Computed values

Formula	Case	Theory	Remark	Homogeneous-switching coercive field from the path's steepest slope, forward [MV/cm]	Theoretical intrinsic coercivity from the steepest slope of the polarization-reversal path, backward [MV/cm]
noncentrosymmetric orthorhombic Pca2₁ polymorph of HfO2	(111) thin film, -2% biaxial misfit strain, collective polarization reversal with O²⁻ moving across the cation layers, via space group Pbcm	DFT-LDA	the same calculation in r2SCAN+rVV10 missed its lab check; real films switch at far lower fields	17.2	17.1